DFT results

Q: What does ωB97M-V//ωB97X-D3(BJ) give for gaseous LaClI (name: chloroiodolanthanum) (remark: not checked against measurements)?
A: The AEA is 1.41 eV.

Q: What does CCSD(T)//ωB97X-D3(BJ) give for gaseous Si(SiH3)Cl3 (name: trichloro(silyl)silane) (remark: not checked against measurements)?
A: The AEA is 0.52 eV and the E(neutral) − E(anion) at the anion's equilibrium geometry is 2.73 eV.

Q: What does B2GP-PLYP-D3(BJ)//ωB97X-D3(BJ) give for gaseous AlH(NMe2)2 (name: bis(dimethylamido)hydridoaluminium) (remark: not checked against measurements; the ion is at best metastable)?
A: The AEA is -0.26 eV and the E(neutral) − E(anion) at the anion's equilibrium geometry is 0.72 eV.

Q: What does ωB97M-V//ωB97X-D3(BJ) give for gaseous AlMe2(NMe2) (name: (dimethylamido)dimethylaluminium) (remark: not checked against measurements; the ion is at best metastable)?
A: The AEA is -0.32 eV and the E(neutral) − E(anion) at the anion's equilibrium geometry is 0.34 eV.

Q: What does B2GP-PLYP-D3(BJ)//ωB97X-D3(BJ) give for gaseous Si(NH2)(OMe) (name: amido(methoxo)silicon) (remark: not checked against measurements; more diffuse functions might bind the anion more; the ion is at best metastable)?
A: The AEA is -0.56 eV and the E(neutral) − E(anion) at the anion's equilibrium geometry is 0.23 eV.

Q: What does B2GP-PLYP-D3(BJ)//ωB97X-D3(BJ) give for gaseous ZnH(tBu) (name: (tert-butyl)hydridozinc) (remark: not checked against measurements; the ion is at best metastable)?
A: The AEA is -0.35 eV and the E(neutral) − E(anion) at the anion's equilibrium geometry is 0.30 eV.

Q: What does ωB97M-V//ωB97X-D3(BJ) give for gaseous SnH3(iPr) (name: trihydrido(isopropyl)tin) (remark: not checked against measurements; the ion is at best metastable)?
A: The AEA is -0.55 eV and the E(neutral) − E(anion) at the anion's equilibrium geometry is 0.97 eV.

Q: What does r2SCAN-D4//ωB97X-D3(BJ) give for gaseous Se(vinyl)2 (name: divinylselenium) (remark: not checked against measurements; the ion is at best metastable)?
A: The AEA is -0.47 eV and the E(neutral) − E(anion) at the anion's equilibrium geometry is 1.10 eV.

Q: What does B2GP-PLYP-D3(BJ)//ωB97X-D3(BJ) give for gaseous NiH (name: nickel monohydride) (remark: not checked against measurements; spin-contaminated; a ground state's spin is unsure)?
A: The AEA is 0.38 eV.

Task: estimate the CCSD(T)//ωB97X-D3(BJ) result for gaseous MoMe2 (name: dimethylmolybdenum) (remark: not checked against measurements; a ground state's spin is unsure).
Answer: AEA 0.65 eV and E(neutral) − E(anion) at the anion's equilibrium geometry 2.09 eV

Q: What does r2SCAN-D4//ωB97X-D3(BJ) give for gaseous Ta(NEtMe)3 (name: tris(ethylmethylamido)tantalum) (remark: not checked against measurements; the ion is at best metastable)?
A: The AEA is 0.02 eV and the E(neutral) − E(anion) at the anion's equilibrium geometry is 0.19 eV.

Task: estimate the CCSD(T)//ωB97X-D3(BJ) result for gaseous SiMeF3 (name: trifluoro(methyl)silane) (remark: the ion is at best metastable).
Answer: AEA -1.05 eV

Q: What does ωB97M-V//ωB97X-D3(BJ) give for gaseous CH3CHNC(N(CH3)2)NCH(CH3)2 (remark: not checked against measurements; the ion is at best metastable)?
A: The AEA is -0.12 eV.

Q: What does PBE0-D3(BJ)//ωB97X-D3(BJ) give for gaseous c-C4H2F4 (name: 3,3,4,4-tetrafluorocyclobutene) (remark: this method's mean absolute error is over its lab check's limit)?
A: The AEA is 0.12 eV.

Q: What does B2GP-PLYP-D3(BJ)//ωB97X-D3(BJ) give for gaseous RuCp(allyl)(CO) (name: (allyl)(carbonyl)(cyclopentadienyl)ruthenium) (remark: not checked against measurements; the ion is at best metastable)?
A: The adiabatic electron affinity (rearranged anion) is -0.22 eV and the vertical detachment energy of the rearranged negative ion is 1.95 eV.

Q: What does ωB97M-V//ωB97X-D3(BJ) give for gaseous InCl(dmp) (name: chloro(3-dimethylaminopropyl)indium) (remark: not checked against measurements)?
A: The AEA is 1.67 eV.

Q: What does ωB97M-V//ωB97X-D3(BJ) give for gaseous V(CF3)Cl2 (name: dichloro(trifluoromethyl)vanadium) (remark: not checked against measurements)?
A: The AEA is 3.25 eV.

Q: What does r2SCAN-D4//ωB97X-D3(BJ) give for gaseous MeCp (name: methylcyclopentadienyl radical) (remark: this method's mean absolute error is over its lab check's limit)?
A: The AEA is 1.50 eV.

Q: What does CCSD(T)//ωB97X-D3(BJ) give for gaseous GeH2(PMe3) (name: dihydrido(trimethylphosphine)germanium) (remark: not checked against measurements; the ion is at best metastable; a dipole-bound anion wouldn't show in this basis)?
A: The EA (adiabatic, anion made up of loosely associated fragments) is -0.13 eV.

Q: What does CCSD(T)//ωB97X-D3(BJ) give for gaseous Hacnac (name: 4-methylamino-3-penten-2-one) (remark: more diffuse functions might bind the anion more; the ion is at best metastable; a dipole-bound anion wouldn't show in this basis)?
A: The AEA is -0.37 eV.

Q: What does ωB97M-V//ωB97X-D3(BJ) give for gaseous CrOCl(NH2) (name: amidochlorooxochromium) (remark: not checked against measurements)?
A: The AEA is 2.21 eV.

Q: What does CCSD(T)//ωB97X-D3(BJ) give for gaseous CF3OCH3 (name: methyl trifluoromethyl ether) (remark: not checked against measurements)?
A: The EA (adiabatic, anion made up of loosely associated fragments) is 0.50 eV and the VDE of the anionic complex of weakly interacting fragments is 5.66 eV.

Task: estimate the CCSD(T)//ωB97X-D3(BJ) result for gaseous LiMe (name: methyllithium) (remark: not checked against measurements; more diffuse functions might bind the anion more).
Answer: AEA 0.34 eV and E(neutral) − E(anion) at the anion's equilibrium geometry 0.32 eV

Q: What does CCSD(T)//ωB97X-D3(BJ) give for gaseous CHF=CH (name: 2-fluorovinyl radical)?
A: The AEA is 1.56 eV.

Task: estimate the ωB97M-V//ωB97X-D3(BJ) result for gaseous Se(SiMe3)2 (name: bis(trimethylsilyl)selenium) (remark: not checked against measurements; the ion is at best metastable).
Answer: AEA -0.74 eV and E(neutral) − E(anion) at the anion's equilibrium geometry 1.55 eV

Q: What does ωB97M-V//ωB97X-D3(BJ) give for gaseous AlF2(NHMe2) (name: (dimethylamine)difluoroaluminium) (remark: not checked against measurements)?
A: The EA (adiabatic, anion made up of loosely associated fragments) is 1.15 eV.

Task: estimate the CCSD(T)//ωB97X-D3(BJ) result for gaseous SiEtF2 (name: ethyldifluorosilicon).
Answer: AEA 1.64 eV

Q: What does PBE0-D3(BJ)//ωB97X-D3(BJ) give for gaseous OtBu (name: tert-butoxyl radical) (remark: this method's mean absolute error is over its lab check's limit)?
A: The AEA is 1.66 eV.

Task: estimate the PBE0-D3(BJ)//ωB97X-D3(BJ) result for gaseous Sn(OH)(dmap) (name: (1-dimethylamino-2-propoxo)(hydroxo)tin) (remark: not checked against measurements; the ion is at best metastable; a dipole-bound anion wouldn't show in this basis).
Answer: adiabatic electron affinity (rearranged anion) 0.06 eV

Task: estimate the ωB97M-V//ωB97X-D3(BJ) result for gaseous 2-C4F8 (name: (E)-octafluoro-2-butene) (remark: the ion is twisted about the double bond).
Answer: AEA 0.87 eV

Q: What does PBE0-D3(BJ)//ωB97X-D3(BJ) give for gaseous SeCl2 (name: selenium dichloride) (remark: this method's mean absolute error is over its lab check's limit)?
A: The AEA is 2.47 eV.

Q: What does r2SCAN-D4//ωB97X-D3(BJ) give for gaseous i-Si4H10 (name: isotetrasilane) (remark: not checked against measurements)?
A: The AEA is 0.23 eV and the E(neutral) − E(anion) at the anion's equilibrium geometry is 1.29 eV.